When the reaction Zn(C2H5)2* → Zn(C2H5)* + C2H5* on Ru(0001) precovered with 3.1 Me-amd per nm² (1.59 nm² cell, Me-amd: N,N'-dimethylacetamidinate) is calculated with harmonic transition-state theory on RPBE//rev-vdW-DF2 (remark: any barrier to entering the layer is left out; may be too fast, as any rise to the separated fragments isn't counted), the log10 γ (reaction probability per gas-phase collision with the surface, no blocking by the layer, 300 °C) is -25.7.
We ran harmonic transition-state theory on rev-vdW-DF2 on the reaction Mo((CH3)3CN)2Cl2* → Mo((CH3)3CN)2Cl* + Cl* on Mo(110) precovered with 9.1 NH per nm² (1.75 nm² cell) (remark: this method missed its lab check on clean surfaces' barriers; the layer has a lower arrangement that the search missed; the barrier may be far too high, as the path may not begin at the reactant's lowest pose; no saddle was found on the path; may be too fast, as any rise to the separated fragments isn't counted) and found that its log10 γ (reaction probability per gas-phase collision with the surface, no blocking by the layer, 300 °C) is 0.0.
When the reaction Ir(hfac)(CO)2* → Ir(hfac)(CO)* + CO* on Ir(211) precovered with 7.7 CO per nm² (1.82 nm² cell, hfac: hexafluoroacetylacetonate) is calculated with harmonic transition-state theory on rev-vdW-DF2 (remark: this method missed its lab check on clean surfaces' barriers; may be too fast, as any rise to the separated fragments isn't counted), the log10 γ (reaction probability per gas-phase collision with the surface, no blocking by the layer, 300 °C) is 0.0.
When the reaction Rh(CH2CHCHCH2)(Cp)* → Rh(CH2CHCHCH)(Cp)* + H* on Rh(100) is calculated with harmonic transition-state theory on optB88-vdW//rev-vdW-DF2 (remark: the same calculation in rev-vdW-DF2 missed its lab check on barriers; it probably has a faster way to split), the log10 of the reactive sticking coefficient at 300 °C is 0.0.